Simulation summary

crystal	space group	case	method	remark	average nearest-neighbor distance [Å]	z_max − z_min of the slab's atomic positions [Å]	shortest interatomic distance [Å]
GaAl2P2Sb	Cm, no. 8	(010)-oriented surface, t_film = 4.0 Å	HSE	-	2.348	3.145	2.288
HfV3In2C2	P3m1	(11-20) surface, 4.6 Å film	r²SCAN	-	2.184	3.327	1.891
CrPd3Cu3	P63/m, no. 176	(0001)-oriented surface, t_film = 11.0 Å	GGA-PBEsol	not the ground state	2.546	8.799	2.536
CaBe2Ge2-type ThCo2P2	-	(100)-oriented surface, t_film = 8.0 Å	GGA-PBEsol	-	2.324	6.379	2.173